When a C atom (bonded to 3 H and Al; one of 2 alike) of intact adsorbed AlMe2(OiPr) on bare Cu(111) slab (coverage 0.67 per nm²) is calculated with r2SCAN ΔSCF on r2SCAN+rVV10 geometries (remark: not checked against measurements), the C 1s CLS (reference: C bonded to 3 H and Al in gas-phase Al(CH3)2(OiPr), work function φ of the adsorbate-free surface added) is -1.90 eV, the initial-state part of the C 1s shift (relative to C bonded to 3 H and Al in gaseous AlMe2(OiPr), after adding the adsorbate-free surface's work function) is 0.35 eV and the final-state (screening) part of the C 1s shift (relative to C bonded to 3 H and Al in gaseous AlMe2(OiPr), after adding the adsorbate-free surface's work function) is -2.25 eV.
When an osmium dopant on an aluminum site in α-Al<sub>2</sub>O<sub>3</sub> [R-3c, No. 167] (charge -2, spin 1/2, about C1 symmetry, nucleus: O with 4 Al at 1.84 to 2.01 Å, 3.2 Å from the atom with the most spin) is calculated with PBEsol on HSE06 geometries (remark: this charge is never the stable one), the ¹⁷O A<sub>iso</sub> is -15.7 MHz, the anisotropic part b of the ¹⁷O hyperfine interaction (A∥ = a<sub>iso</sub> + 2b) is -0.70 MHz, the ¹⁷O quadrupole coupling constant is 1.91 MHz and the Voronoi atomic spin population ρ is 0.008 electrons.
We ran DD-RSH-CAM on Er on Mo's site in 2H-MoSe2 [P63/mmc] and found that its r<sub>min</sub>(Er–Se), charge state q = -3 is 2.69 angstrom and its erbium displacement from the lattice site in the -3 charge state is 0.01 angstrom.
When an O atom (bonded to 4 Zn; 3.20 Å from the defect) at an O vacancy (charge 0; the missing O was bonded to 1 Ga and 3 Zn; nearest metals Zn at 1.6 Å, Ga at 1.6 Å, Zn at 2.4 Å, Zn at 2.4 Å and Ga at 3.2 Å) in amorphous Ga-Zn oxide (Ga:Zn = 1:5) is calculated with r²SCAN (remark: not checked against measurements; a learned potential made the glass; with the core hole its sign may differ), the initial-state contribution to the O 1s binding energy shift from the average over O atoms in the defect-free film is 0.04 eV and the change in the atom's initial-state O 1s binding energy on introducing the defect is 0.11 eV.
When a C atom (in C9H21O3Ti; bonded to 3 H and C; one of 6 alike) of reacted Ti(OiPr)4 (split into C9H21O3Ti (on O and Zr) and C3H7O (on Zr)) on bare (-111) surface of monoclinic ZrO<sub>2</sub> (coverage 0.56 per nm²) is calculated with r2SCAN on r2SCAN+rVV10 geometries (remark: other products may be lower), the ground-state q<sub>Bader</sub>(C) is 0.04 e, the Bader charge on C in the core-hole state, including the charge of the hole is -1.10 e, the screening electrons gained by the adsorbate with the core hole (Bader count, which overstates charge transfer) is 0.12 and the highest minus lowest initial-state C 1s core-level shift (CLS) among like atoms is 0.31 eV.
When perovskite BaZrO<sub>3</sub> with 1 Ga and 1 Nb both substituting for Zr per 8 formula units (lowest arrangement found, stress-free, space group C2/m, pseudocubic axes a ≤ b ≤ c) is calculated with GGA-PBEsol (remark: the same calculation in PBEsol on the r2SCAN+rVV10 structure missed its lab check), the ion-clamped dielectric constant in the a direction is 5.03, the ε<sub>∞</sub> along b is 5.03 and the optical permittivity ε<sub>∞</sub> along c is 5.01.
We ran r²SCAN on an In atom (bonded to 6 O; 3.66 Å from the defect) at interstitial H (charge +1; as a hydroxyl; nearest metals Zn at 2.3 Å, Zn at 2.4 Å, Zn at 2.5 Å, Ga at 2.6 Å and In at 2.9 Å) in amorphous InGaZnO4 (cooled at 3 K/ps) (remark: such values missed their lab check, which had only other elements; a learned potential made the glass; includes a lasting rearrangement of the glass) and found that its C_Q(¹¹⁵In) is 118 MHz and its quadrupolar asymmetry parameter η<sub>Q</sub> is 0.74.
We ran ωB97M-V/SMD//B3LYP-D4 on the aqueous reaction of the HF<sub>2</sub>⁻ anion with Zn(OH)(H<sub>2</sub>O)<sub>2</sub>-OZn(OH)(H<sub>2</sub>O)<sub>2</sub> (a model cluster for oxides of In, Ga, Zn or Sn, including IGZO and ITO) that breaks the Zn-O bond (3 further explicit waters, etchant at 1 mol/L, an alternative to the lowest path found, a path on which the metal first binds the new group) (remark: this method missed its lab check; the metal has fewer neighbors than in many solids, so may react far more easily than its film; the metal may hold too few waters; ωB97M-V's barriers on metals are below measured ones; forms with a further bridge, which can be much lower, were left out) and found that its maximum Gibbs energy rise from the reactants or any minimum to a later transition state at 25 °C is 40.6 kJ mol⁻¹.
We ran binary-encounter-Bethe (BEB) theory on Hartree-Fock orbitals with an ωB97M-V threshold on gaseous Ti(CH2tBu)Cl3 (name: trichloro(neopentyl)titanium) (remark: not checked against measurements) and found that its total electron ionization (EI) cross-section maximum is 24.4 Å² and its E(σ<sub>max</sub>) for electron-impact ionization is 76 eV.
We ran DD-PBE0 on HSE06 geometries on an iron dopant on a hafnium site in tetragonal HfSiO<sub>4</sub> [I4<sub>1</sub>/amd, No. 141] (charge +1, spin 7/2, about C1 symmetry, nucleus: Hf with 8 O at 2.06 to 2.30 Å, 3.84 Å from the atom with the most spin) (remark: hardly checked against measurements for such a metal; the isotropic part lacks core polarization) and found that its isotropic hyperfine coupling constant of ¹⁷⁷Hf is -2.54 MHz and its ¹⁷⁷Hf dipolar HFC A<sub>dip</sub> (A∥ = A<sub>iso</sub> + 2A_dip) is -0.12 MHz.
When Si–O bond cleavage in the hafnium silicate cluster model SiF<sub>3</sub>–OHf(OH)<sub>3</sub> by F⁻ in aqueous solution (3 further explicit waters, etchant at 1 mol/L, an alternative to the lowest path found, associative path) is calculated with r2SCAN-D4/SMD//B3LYP-D4 (remark: this method missed its lab check; the metal has fewer neighbors than in many solids, so may react far more easily than its film; the metal may hold too few waters; forms with a further bridge, which can be much lower, were left out), the maximum Gibbs energy rise from the reactants or any minimum to a later transition state at 25 °C is 43.0 kJ mol⁻¹.
We ran PBEsol (partly with r2SCAN force constants) + T-matrix and Boltzmann transport on Sn on C's site in 3C-SiC [F-43m] (charge +3, 3 unpaired electrons, no free-carrier scattering, 1e20 defects/cm³) (remark: the same calculation in r2SCAN missed its lab check on dopants that give free carriers; the defect's scattering is probably a little low; leaves out scattering by the defect's spin or reorientation; may not be converged in the phonon mesh; from a small supercell, whose images affect the defect strongly) and found that its κ<sub>L</sub> (300 K, boundary MFP 20 nm) is 27.1 W/m-K, its κ<sub>L</sub> (300 K, boundary MFP 100 nm) is 57.0 W/m-K and its κ<sub>L</sub> (300 K, boundary MFP 1000 nm) is 90.9 W/m-K.